DFT results

Crystal; Case; Method; Remark; Result
monoclinic (P21/c) ZrO2 with Al on 6.25% of the cation sites and F on 3.12% of the anion sites; stress-free, one quasi-random Zr30Al2O62F2 cell; r2SCAN+rVV10; -; "average transverse effective charge Z*_T of Al 3.43 e; average transverse effective charge Z*_T of Zr 5.25 e; average transverse effective charge Z*_T of O -2.60 e; average transverse effective charge Z*_T of F -1.49 e"
wurtzite Al0.67Sc0.33N with Ga on 16.7% of the cation sites; (0001) film at +3% biaxial strain, one quasi-random Al24Sc16Ga8N48 cell; r2SCAN+rVV10; -; "mean Z*_⊥(Al), perpendicular to c 2.66 e; mean Z*_zz of Al (z ∥ c) 2.81 e; mean Z*_⊥(Sc), perpendicular to c 2.99 e; mean Z*_zz of Sc (z ∥ c) 3.43 e; mean Z*_⊥(Ga), perpendicular to c 2.70 e; mean Z*_zz of Ga (z ∥ c) 2.95 e"
wurtzite AlN with 25% Sc on the cation sublattice; (0001) film, -1% biaxial strain, one Al₃₆Sc₁₂N₄₈ SQS; r2SCAN+rVV10; -; "mean Z*_⊥(Al), perpendicular to c 2.60 e; mean Z*_zz of Al (z ∥ c) 2.72 e; mean Z*_⊥(Sc), perpendicular to c 2.99 e; mean Z*_zz of Sc (z ∥ c) 3.21 e; mean Z*_⊥(N), perpendicular to c -2.70 e; mean Z*_zz of N (z ∥ c) -2.84 e"
wurtzite AlN with 16.7% Er on the cation sublattice; unstressed, disorder represented by a single Al₄₀Er₈N₄₈ quasirandom cell; r2SCAN+rVV10; -; "mean Z*_⊥(Al), perpendicular to c 2.58 e; mean Z*_zz of Al (z ∥ c) 2.71 e; mean Z*_⊥(Er), perpendicular to c 3.02 e; mean Z*_zz of Er (z ∥ c) 3.28 e; mean Z*_⊥(N), perpendicular to c -2.65 e; mean Z*_zz of N (z ∥ c) -2.80 e"
wurtzite AlN with 16.7% Y on the cation sublattice; (0001) film, -2% biaxial strain, one Al₄₀Y₈N₄₈ SQS; r2SCAN+rVV10; -; "mean Z*_⊥(Al), perpendicular to c 2.56 e; mean Z*_zz of Al (z ∥ c) 2.68 e; mean Z*_⊥(Y), perpendicular to c 3.27 e; mean Z*_zz of Y (z ∥ c) 3.38 e; mean Z*_⊥(N), perpendicular to c -2.68 e; mean Z*_zz of N (z ∥ c) -2.80 e"
wurtzite AlN:Zr with 12.5% cation-site substitution and 4.17% of cation sites vacant for charge compensation; unstressed, disorder represented by a single Al₄₀Zr₆N₄₈ quasirandom cell; r2SCAN+rVV10; -; "mean Z*_⊥(Al), perpendicular to c 2.60 e; mean Z*_zz of Al (z ∥ c) 2.76 e; mean Z*_⊥(Zr), perpendicular to c 3.82 e; mean Z*_zz of Zr (z ∥ c) 4.23 e; mean Z*_⊥(N), perpendicular to c -2.65 e; mean Z*_zz of N (z ∥ c) -2.83 e"
wurtzite AlN with Mg on 16.7% of the cation sites and Zr on 16.7% of the cation sites; (0001) film at +1% biaxial strain, one quasi-random Al32Mg8Zr8N48 cell; r2SCAN+rVV10; -; "mean Z*_⊥(Al), perpendicular to c 2.62 e; mean Z*_zz of Al (z ∥ c) 2.76 e; mean Z*_⊥(Mg), perpendicular to c 1.84 e; mean Z*_zz of Mg (z ∥ c) 2.05 e; mean Z*_⊥(Zr), perpendicular to c 3.83 e; mean Z*_zz of Zr (z ∥ c) 4.26 e"
wurtzite AlN with Zn on 4.17% of the cation sites and V on 2.08% of the cation sites; stress-free, one quasi-random Al45Zn2VN48 cell; r2SCAN+rVV10; -; "mean Z*_⊥(Al), perpendicular to c 2.56 e; mean Z*_zz of Al (z ∥ c) 2.72 e; mean Z*_⊥(Zn), perpendicular to c 1.75 e; mean Z*_zz of Zn (z ∥ c) 1.94 e; mean Z*_⊥(V), perpendicular to c 3.02 e; mean Z*_zz of V (z ∥ c) 3.64 e"
wurtzite AlN with Sc on 20.8% of the cation sites; stress-free, one quasi-random Al38Sc10N48 cell; r2SCAN+rVV10; -; "mean Z*_⊥(Al), perpendicular to c 2.60 e; mean Z*_zz of Al (z ∥ c) 2.72 e; mean Z*_⊥(Sc), perpendicular to c 2.98 e; mean Z*_zz of Sc (z ∥ c) 3.25 e; mean Z*_⊥(N), perpendicular to c -2.68 e; mean Z*_zz of N (z ∥ c) -2.83 e"
HfO₂ in the monoclinic P21/c phase with cation-site fractions of 12.5% Al and 6.25% Ce and a compensating O-site vacancy fraction of 3.12%; unstressed, disorder represented by a single Hf₂₆Al₄Ce₂O₆₂ quasirandom cell; r2SCAN+rVV10; -; "average transverse effective charge Z*_T of Al 3.33 e; average transverse effective charge Z*_T of Hf 5.10 e; average transverse effective charge Z*_T of Ce 5.21 e; average transverse effective charge Z*_T of O -2.52 e"
wurtzite Al₀.₇₅Sc₀.₂₅N doped with O (6.25% of anion sites), charge-compensated by cation vacancies (2.08% of cation sites); (0001) film, +2% biaxial strain, one Al₃₅Sc₁₂N₄₅O₃ SQS; r2SCAN+rVV10; -; "mean Z*_⊥(Al), perpendicular to c 2.61 e; mean Z*_zz of Al (z ∥ c) 2.75 e; mean Z*_⊥(Sc), perpendicular to c 2.98 e; mean Z*_zz of Sc (z ∥ c) 3.33 e; mean Z*_⊥(N), perpendicular to c -2.69 e; mean Z*_zz of N (z ∥ c) -2.83 e"
Ti/C co-substituted wurtzite Al₀.₆₇Sc₀.₃₃N (4.17% of cation sites Ti, 4.17% of anion sites C); unstressed, disorder represented by a single Al₃₀Sc₁₆Ti₂C₂N₄₆ quasirandom cell; r2SCAN+rVV10; -; "mean Z*_⊥(Al), perpendicular to c 2.67 e; mean Z*_zz of Al (z ∥ c) 2.78 e; mean Z*_⊥(Sc), perpendicular to c 3.02 e; mean Z*_zz of Sc (z ∥ c) 3.32 e; mean Z*_⊥(Ti), perpendicular to c 3.19 e; mean Z*_zz of Ti (z ∥ c) 3.41 e"
AlN (wurtzite), Ca content 8.33% and Zr content 8.33% of cation sites; (0001) film, -2% biaxial strain, one Al₄₀Ca₄Zr₄N₄₈ SQS; r2SCAN+rVV10; -; "mean Z*_⊥(Al), perpendicular to c 2.56 e; mean Z*_zz of Al (z ∥ c) 2.70 e; mean Z*_⊥(Ca), perpendicular to c 2.20 e; mean Z*_zz of Ca (z ∥ c) 2.35 e; mean Z*_⊥(Zr), perpendicular to c 3.90 e; mean Z*_zz of Zr (z ∥ c) 4.16 e"
wurtzite AlN with Sc on 16.7% of the cation sites; (0001) film at -2% biaxial strain, one quasi-random Al40Sc8N48 cell; r2SCAN+rVV10; -; "mean Z*_⊥(Al), perpendicular to c 2.57 e; mean Z*_zz of Al (z ∥ c) 2.69 e; mean Z*_⊥(Sc), perpendicular to c 3.00 e; mean Z*_zz of Sc (z ∥ c) 3.17 e; mean Z*_⊥(N), perpendicular to c -2.64 e; mean Z*_zz of N (z ∥ c) -2.77 e"
monoclinic (P21/c) HfO2 with Al on 12.5% of the cation sites and compensating vacancies on 3.12% of the O sites; clamped to the polar phase's (111) plane at +2% biaxial strain, in its own lowest orientation, one quasi-random Hf28Al4O62 cell; r2SCAN+rVV10; the monoclinic phase is strongly distorted; "average transverse effective charge Z*_T of Al 3.21 e; average transverse effective charge Z*_T of Hf 5.14 e; average transverse effective charge Z*_T of O -2.53 e"
AlN (wurtzite), Sr content 8.33% and Si content 8.33% of cation sites; unstressed, disorder represented by a single Al₄₀Sr₄Si₄N₄₈ quasirandom cell; r2SCAN+rVV10; -; "mean Z*_⊥(Al), perpendicular to c 2.56 e; mean Z*_zz of Al (z ∥ c) 2.70 e; mean Z*_⊥(Sr), perpendicular to c 2.30 e; mean Z*_zz of Sr (z ∥ c) 2.34 e; mean Z*_⊥(Si), perpendicular to c 3.11 e; mean Z*_zz of Si (z ∥ c) 3.38 e"